With r2SCAN, we obtain for K6FeSi8 (P-1) a shear modulus μ of 6 GPa and a Young's modulus of 16 GPa.

Calculations on ZrTiNb2N5 (Cm) with r2SCAN yield a shear modulus μ of 146 GPa and a Young's modulus of 364 GPa.

Calculations on Hf3P2S2 (Cmmm) with PBEsol yield a shear modulus μ of 70 GPa and a Young's modulus of 172 GPa.

With r2SCAN+U, we obtain for NiCoO2 (R-3m) a shear modulus μ of 93 GPa and a Young's modulus of 242 GPa.